Within r²SCAN+rVV10, BaSr4Te5 (space group I4/mmm) is found to have an incompressibility of 36 GPa.
Within r2SCAN, Al4Ba2GaZn3 (space group P-4m2) is found to have an incompressibility of 54 GPa.